Simulation summary

[HISS] ordered Na₀.₅Li₁.₅BeTeS [No. 8] (remark: doubtful: the cell and its end members may not have kept one structure): energy of mixing from NaLi3Be2S4 and NaLi3Be2Te4 in the Cm structure = 20.22 meV/atom